RPBE run on S at the Mo(110)/TaN(0001) coincidence interface with N-terminated WC-type TaN, one solute atom per 1.05 nm², matched at 15:14 surface cells, rotated by 0.4°, TaN strained by 1.4% and -0.7% (remark: not checked against measurements; an idealized interface, with no sites tried inside the TaN) finished: segregation energy at the most stable site, relative to a substitutional site in bulk Mo (negative = favorable segregation) = -0.86 eV
HSE run on Al2SbAs (space group P-4m2), interstitial silicon atom (Si_i), an ordered alloy, with the pure elements as reservoirs (remark: a lower state may be missing; not checked against measurements) finished: ΔHf (EF = E_VBM + Eg/2) = 2.91 eV, energetically most favorable charge state, Fermi level halfway between VBM and CBM = 2 e, defect formation energy of the +2 charge state for EF at the valence band edge = 1.57 eV, defect formation energy of the 0 charge state for EF at the valence band edge = 3.36 eV
r2SCAN on HSE06 geometries run on wurtzite gallium mononitride (space group P6_3mc), manganese-lithium pair (Mn_Ga–Li_Ga), charge -2, spin 2, about Cs symmetry, nucleus: Ga with 4 N at 1.92 to 1.96 Å, 3.2 Å from the atom with the most spin, mean of 2 alike finished: ⁶⁹Ga nuclear quadrupole coupling eQV_zz/h = -5.97 MHz, spin density integrated over the atom's Voronoi cell = 0.012 electrons
r2SCAN+rVV10 run on amorphous SiO2 surface bearing 4.1 OH per square nanometre, etch step (*O)SiF3 + HF(g) → *OH + SiF4(g) (HF breaking the last Si-O back bond; once the site has reacted with 2 HF), at a site where one Si atom starts bonded to F at 1.56, F at 1.57, F at 1.57, O at 1.60 Å, 1.45 nm² cell (remark: not checked against measurements; one patch of a glass that a learned potential made; one site of one small amorphous model; the surface is metastable, as it has a lower form) finished: adsorption energy of the unreacted molecule (negative = exothermic) = -0.65 eV
RPBE on r2SCAN geometries run on MoP (space group P-6m2), dissolved Fe, rich limits set by the pure elements or spontaneous vacancies, ignoring other compounds (remark: the same calculation in r2SCAN missed its lab check; this route is in doubt) finished: Q (V_P mechanism, equilibrium, Mo-rich, from the most stable site) = 3.79 eV, equilibrium activation energy for diffusion by the P vacancy mechanism, relative to its most stable site (P-rich limit) = 7.55 eV
HSE06 on r2SCAN geometries run on low-density a-InGaZnO4 model with ρ = 5.53 g·cm⁻³, O atom (bonded to 1 In, 1 Ga and 1 Zn; 2.50 Å from the defect) at an O vacancy with one H 2.7 Å away (charge -1; as H on metal; the missing O was bonded to 2 In and 1 Zn; the metals nearest to the vacant site are Zn at 1.7 Å, In at 1.7 Å, In at 2.3 Å, Zn at 3.2 Å and In at 3.3 Å) (remark: such values missed their lab check; a learned potential made the glass; metals trap two of the electrons, and in HSE06 such forms are almost never as stable as charge +1) finished: NQCC C_Q for ¹⁷O = 5.72 MHz
HSE run on wurtzite AlN (space group P63mc), Hf on Al's site next to a vacancy of N, charge +1, spin 1/2, about Cs symmetry, nucleus: Al with 4 N at 1.87 to 1.90 Å, 5.34 Å from the atom with the most spin, mean of 2 alike (remark: rough, as it's sensitive to the k-mesh; the isotropic part lacks core polarization) finished: ²⁷Al principal hyperfine constant Aii (smallest in magnitude) = 9.14 MHz, aluminum-27 A-tensor principal value ranked second by magnitude = 9.20 MHz, largest-magnitude principal component of A(²⁷Al) = 13.9 MHz
optB88-vdW//rev-vdW-DF2 run on COOH* → CO2* + H* on Hf/N-terminated HfN(100) (remark: the same calculation in rev-vdW-DF2 missed its lab check) finished: Ea from the adsorbed reactant = 1.04 eV
HSE06-D3(BJ)//r2SCAN+rVV10 run on (10-14) surface of MnCl2, reaction Mn(CNCH3)2* + 2 Cl* → Mn vacancy + MnCl2(CNCH3)2(g) at a top Mn atom (originally bonded to 5 Cl), 1.58 nm² cell (remark: not checked against measurements; a state may be metastable) finished: energy cost of releasing the etch product from the surface into the gas phase = 2.76 eV
PBEsol (partly with r2SCAN force constants) + T-matrix and Boltzmann transport run on c-boron monoarsenide, interstitial tungsten atom (W_i), neutral (remark: the same calculation in r2SCAN missed its lab check; from a small supercell, whose images affect the defect strongly; the force constants are rough) finished: defect concentration for a 10% reduction in lattice thermal conductivity at 300 K = 2.3e+17 cm^-3, defect concentration for a 50% reduction in lattice thermal conductivity at 300 K = 2.3e+18 cm^-3
r2SCAN+rVV10//rev-vdW-DF2 run on Cl atom transfer from adsorbed AlCl3 to the Al-terminated Ni2Al3(10-11) surface, leaving AlCl2* (remark: the same calculation in rev-vdW-DF2 missed its lab check) finished: Ea from the adsorbed reactant = 0.53 eV, apparent activation barrier, referenced to the gas-phase reactant = -2.13 eV
PBEsol ΔSCF on r2SCAN geometries run on h-boron nitride, magnesium-boron pair (Mg_B–B_N), at the measured lattice, charge +1, atom: N with 3 B at 1.47 to 1.48 Å and 1 Mg at 2.26 Å, 2.3 Å from the defect (remark: such values missed their lab check) finished: N 1s binding energy shift with respect to the pristine bulk = 1.56 eV
r2SCAN with half a core hole run on amorphous phase of In-Ga-Zn-O with 1:4:1 cation stoichiometry, O atom (neighbours Ga at 1.87 Å (which has 4 O), Ga at 1.92 Å (4 O), Ga at 2.12 Å (5 O); 3.95 Å from the defect) at an O vacancy (charge +2; the missing O was bonded to 1 In and 2 Ga; nearest metals Ga at 2.4 Å, In at 2.5 Å, Ga at 2.9 Å, Ga at 2.9 Å and Ga at 3.3 Å) (remark: such values missed their lab check; a learned potential made the glass) finished: oxygen K-edge absorption threshold shift ΔE relative to the same atom in the absence of the defect = -0.77 eV, centre-of-gravity shift of the O K-edge absorption spectrum with respect to the same atom in the defect-free cell = -0.35 eV
LAK on r2SCAN geometries run on non-crystalline In-Ga oxide of metal composition In:Ga = 1:5, O atom (bonded to 2 In and 2 Ga; 2.66 Å from the defect) at an O vacancy holding one H (charge +1; as H on metal; the missing O was bonded to 1 In and 2 Ga; nearest metals Ga at 2.0 Å, In at 2.1 Å, Ga at 3.0 Å, Ga at 3.1 Å and Ga at 3.6 Å) (remark: such values missed their lab check; a learned potential made the glass) finished: NQCC C_Q for ¹⁷O = -4.55 MHz
ωB97M-V//ωB97X-D3(BJ) run on gaseous NbEt4, name: tetraethylniobium (remark: not checked against measurements) finished: IP_ad (cation rearranges during geometry optimization) = 5.81 eV
HISS run on monoclinic ZrO2 (space group P21/c), Au on Zr's site, net spin 0 μB at charge -1 and 1 μB at charge -2 (remark: the host also self-traps holes; such barriers missed their lab check, and real ones can be far lower) finished: classical hole capture barrier at charge -2 from the configuration coordinate diagram = 1.16 eV, ΔEb for h⁺ capture (Marcus), initial charge state -2 = 0.92 eV
LAK on r2SCAN geometries run on amorphous In-Ga-Zn oxide (In:Ga:Zn = 2:1:3), O atom (bonded to 1 In, 1 Ga and 2 Zn; 3.65 Å from the defect) at interstitial H (charge +1; as a hydroxyl; nearest metals Zn at 2.4 Å, Zn at 2.4 Å, In at 2.5 Å, In at 2.6 Å and In at 2.7 Å) (remark: such values missed their lab check; a learned potential made the glass; the sign means little, as η is near 1) finished: NQCC C_Q for ¹⁷O = 1.77 MHz
RPBE on rescaled r2SCAN geometries run on elemental rhodium (Rh) (space group Fm-3m), cleavage fracture on a (111) plane decorated with Co_Rh substitutional defects, 4.0 Co per nm² or 1 per 4 primitive cells of the plane, neutral cell, cut between atomic planes 2.19 Å apart (remark: the same calculation in r2SCAN missed its lab check) finished: change in relaxed cleavage energy per cobalt atom (energy of segregation from the crystal to the cleaved surface, negative means embrittlement) = 0.01 eV, relative change in relaxed cleavage energy compared with the pristine crystal = 0.2 %
LAK + Landauer transport run on Mo replacing Ti at the (113) twin boundary of C54-type TiSi2, 2.79 solute atoms per nm², with a the shortest axis and c the longest (remark: the same calculation in r2SCAN missed its lab check on pure metals' clean boundaries; the solute hardly binds there; the solute's site lies off the boundary plane; may not be converged) finished: increase in resistance-area product over the clean boundary = 0.37 fΩ m², RA product = 2.03 fΩ m², 1 − T̄ (T̄ = mean electron transmission probability) = 55.1 %, Landauer conductance per unit area = 0.2714 ×10¹⁵ S/m²
r2SCAN-D4/SMD//B3LYP-D4 run on the aqueous cleavage of the Si-N bond of SiF3-N(SiH3)2 (a cluster model of silicon nitride) by HF, no further explicit waters, etchant at 1 mol/L, associative path (remark: this method missed its lab check) finished: ΔGRC relative to isolated reactants (T = 25 °C) = 22.6 kJ/mol, ΔG‡(TS1) vs. separated reactants (Si–F formation + H transfer, 25 °C) = 85.1 kJ/mol, free energy of the adduct intermediate relative to the isolated reactants at 25 °C = -28.3 kJ/mol, free energy of the second transition state (Si–N bond breaking) relative to the isolated reactants at 25 °C = -23.4 kJ/mol, ΔG of the product complex vs. separated reactants (25 °C) = -27.4 kJ/mol
HSE run on interstitial H inside the layer in free-standing monolayer 1T-ZrSe2 (remark: the same atoms are lower as another defect; such sites, shapes and spins missed their lab check) finished: M_tot (spin only, q = +1) = 0.0 μB, d_min(H–Se) in charge state +1 = 1.51 Å, Bader charge of the H atom in charge state +1 = -0.19 e, M_tot (spin only, q = -1) = 0.0 μB, d_min(H–Zr) in charge state -1 = 2.07 Å, Bader charge of the H atom in charge state -1 = -0.49 e
RPBE//rev-vdW-DF2 run on SiBrCl* dissociation to SiCl* and Br* on Mo/Si-terminated t-MoSi2(110) (remark: not checked against measurements) finished: ΔEr (each adsorbed species calculated separately) = -0.37 eV
PBE0-D3(BJ)/SMD//B3LYP-D4 with no outer waters run on aqueous conversion of [Sn(NH3)(H2O)4]²⁺ (roughly square pyramidal, singlet) to [Sn(NH3)(H2O)3]²⁺ (seesaw, singlet), balanced by liquid water (remark: not checked against measurements) finished: ΔG° at 25 °C = -2.3 kJ/mol
LAK on r2SCAN+rVV10 geometries run on HfS2 (P-3m1) with 11.1% of the Hf sites occupied by V (1.7×10²¹ cm⁻³), bulk layered crystal, periodic array of neutral dopants, at the undoped r2SCAN+rVV10 lattice, no spin-orbit coupling (remark: not checked against measurements; the valence band edge is ill-defined) finished: centroid of the minority-spin V d resonance in the conduction band, measured from the valence band maximum = 2.13 eV, bottom of the minority-spin V d level in the conduction band above the valence band edge = 1.35 eV, upper edge of the minority-spin vanadium d level in the conduction band above the valence-band maximum = 3.32 eV, occupancy of the minority-spin V d level in the conduction band = 0.0 %, fraction of the minority-spin V d conduction-band state localized on V = 55 %
r²SCAN run on GaP (space group F-43m), O on P's site at the P core of the Lomer edge dislocation, Burgers vector 1/2⟨110⟩, line along ⟨110⟩, glide plane (001), core structure: 5/7 ring, one defect per 15.4 Å of line (remark: not checked against measurements; the crystal between the cell's cores is strongly sheared) finished: bulk defect level (+1/0) above Ev = 1.05 eV, bulk defect level (0/-1) above Ev = 1.20 eV
rev-vdW-DF2//r2SCAN+rVV10 run on InAs(110) surface without adsorbates, neutral C atom on As's site, 1.57 nm² cell (remark: r2SCAN+rVV10 missed its lab check) finished: segregation energy from the 6th layer to the outermost layer, negative when segregation is favoured = 0.50 eV, E_seg(6→2), negative = favourable = 0.00 eV, E(layer 3) − E(layer 6) = 0.13 eV, ΔE_seg (L6 → L4), <0 favourable = -0.02 eV
HSE06 on r2SCAN geometries run on am-Ga2O3, O atom (bonded to 3 Ga; 2.23 Å from the defect) at an O vacancy (charge +2; the missing O was bonded to 3 Ga; nearest metals Ga at 1.6 Å, Ga at 2.0 Å, Ga at 2.1 Å, Ga at 3.6 Å and Ga at 3.6 Å) (remark: such values missed their lab check; a learned potential made the glass; includes a lasting rearrangement of the glass) finished: NQCC C_Q for ¹⁷O = 6.62 MHz
r²SCAN run on Ta5N6 (space group P6_3/mcm), interstitial zirconium atom (Zr_i) (remark: not checked against measurements; the ideal crystal is unstable in this method; it pushes an atom of Ta off its site) finished: solution energy of Zr relative to bulk Zr = -0.12 eV
rev-vdW-DF2 run on Al(CH3)3 adsorbed on an Al/Ni-terminated NiAl(110) slab already carrying 1.2 iPr-dad per nm², 1.64 nm² cell, iPr-dad: 1,4-diisopropyl-1,4-diazabutadiene finished: shortest adsorbate-to-substrate Al–Ni bond distance = 2.69 Å, nearest-neighbour distance from adsorbate Al to surface Al = 3.12 Å, longest aluminum-carbon bond length in the adsorbate = 2.02 Å
r²SCAN run on non-crystalline In-Zn oxide of metal composition In:Zn = 2:1, O atom (bonded to 2 In and 2 Zn; 2.67 Å from the defect) at an O vacancy holding one H (charge +1; as H on metal; the missing O was bonded to 4 In; nearest metals In at 1.9 Å, In at 2.1 Å, In at 2.4 Å, In at 2.6 Å and In at 3.3 Å) (remark: not checked against measurements; a learned potential made the glass; without the cell's charged background, about 0.2 eV higher per unit of positive charge; with the core hole its sign may differ) finished: O 1s binding energy shift in the initial-state approximation, relative to the O mean in the pristine film = -0.54 eV, initial-state O 1s core-level shift (CLS) from the same atom's binding energy in the pristine structure = 0.29 eV
PBEsol on HSE06 geometries run on diamond-cubic germanium (space group Fd-3m), platinum substitutional (Pt_Ge), at the measured lattice, charge -1, spin 1/2, about Cs symmetry, nucleus: Ge with 4 Ge at 2.45 Å, 6.26 Å from the atom with the most spin, mean of 2 alike (remark: not a gapped ground state in this method; sensitive to the k-mesh; rough, as it's sensitive to the k-mesh; the isotropic part lacks core polarization) finished: isotropic component of the germanium-73 hyperfine tensor = -6.39 MHz, ⁷³Ge dipolar hyperfine constant T (A∥ = a_iso + 2T) = -0.30 MHz
r²SCAN run on ferroelectric lithium metatantalate (space group R3c), interstitial palladium atom (Pd_i) (remark: the spin is unsure; a lower state may be missing; the guest may have taken a host atom's site) finished: Pd site-projected magnetic moment inside the PAW augmentation sphere, defect charge +2 = 1.33 μB, Pd site-projected magnetic moment inside the PAW augmentation sphere, defect charge +1 = 0.78 μB